First-principles data

* ZrSnO3 [P21/c], point defect N_O: the study of a defect (r2SCAN+rVV10, against HSE06's band edges, with one trapped carrier's self-interaction removed) formation energy of the defect with the Fermi level at mid-gap, under growth conditions that favour it 1.54 eV
* Ni3CuAl6 [P3m1]: r²SCAN formation energy per atom -0.56 eV atom⁻¹
* LiLa2BiO6 [P21/c]: r²SCAN magnetic moment per atom 0.00 Bohr magnetons per atom
* Be2NiAl2GeO8 [Pmc21], (100) surface plane: r2SCAN+U surface energy 1.58 J/m^2
* CsCuSnS3 [P2221]: r2SCAN+rVV10 density ρ 4.57 g/cm3, energy above the convex hull of competing phases 54 meV atom⁻¹, E_coh 3.67 eV atom⁻¹
* Gd3RuO7 [Cmcm]: r2SCAN+rVV10 shear modulus 82 GPa, Young's modulus (Y) 208 GPa
* Cs2In2As [I4/mmm]: r2SCAN+rVV10 density ρ 4.92 g/cm3, energy above the convex hull of competing phases 207 meV atom⁻¹, E_coh 2.28 eV atom⁻¹, density of states at the Fermi energy 0.32 per eV per atom
* KSrSiTe3 [C2/m]: the study of doping limits (r2SCAN, against HSE06's band edges) p-type doping limit relative to the valence band maximum 1.01 eV, E_C − E_F at the n-type doping limit 1.05 eV, lower of the n-type and p-type doping limits 1.01 eV
* CaCdO2 [Fd-3m], (100) surface plane: r²SCAN surface energy 0.76 J/m^2
* Si2As2H7 [P-1]: DD-RSH-CAM with spin-orbit coupling theoretical energy band gap 4.75 eV
* Ba3Sr9Bi4I4Br8 [C2]: HSE06 theoretical lowest direct bandgap 2.12 eV, theoretical band gap including spin-orbit coupling 1.76 eV, density ρ 4.37 g/cm3, energy above the convex hull of competing phases 30 meV atom⁻¹
* BaZn15S16 [Pm]: r2SCANh magnetic moment per atom 0.00 Bohr magnetons per atom
* dreyerite (bismuth orthovanadate), (100) surface plane: r²SCAN IP 7.67 eV
* PtSbAs [P213]: r²SCAN magnetic moment per atom 0.00 Bohr magnetons per atom
* Al4Sb2Te2Se [Cc]: r2SCAN+rVV10 formation energy per atom -0.46 eV atom⁻¹
* CuGaSi2As4 [I-42m]: r²SCAN density ρ 4.82 g/cm3, energy above the convex hull of competing phases 30 meV atom⁻¹, E_coh 3.62 eV atom⁻¹
* ThRu3 [Cmcm]: PBEsol bulk modulus B 173 GPa
* Ti9N7 [C2/m], (132) surface plane: r²SCAN workfunction 3.00 eV
* BaHf6N9 [R-3], (0001) surface plane: r²SCAN workfunction 2.82 eV
* MnZr4N5 [I4/m]: r²SCAN theoretical energy band gap 0.00 eV
* CaSc2Te4 [Pnma], (100) surface: the study of adsorption in HSE06+D4 (starting from r2SCAN's structures) CO adsorption energy (HSE06+D4) -0.73 eV
* Mn2IrAu [P4/nmm]: r²SCAN magnetic moment per atom 0.00 Bohr magnetons per atom
* Sc2AsS [R-3m]: r²SCAN elongation of the equilibrium morphology 1, particle flatness (Wulff model) 1, dominant facet family's share of the equilibrium crystal shape (ECS) area 100 %, surface energy weighted by Wulff facet area fractions 0.66 J/m^2, formation energy at a particle size of 5 nm -1.754 eV atom⁻¹, particle sphericity from the Wulff construction 0.81
* Sc6Nb3C8 [P-31m], point defect H_i: r²SCAN binding energy of an extra hydrogen atom to the host lattice 1.42 eV, effective volume of one added hydrogen atom -1.6 Å³, change in total magnetic moment of the cell on adding one H atom -0.85 μB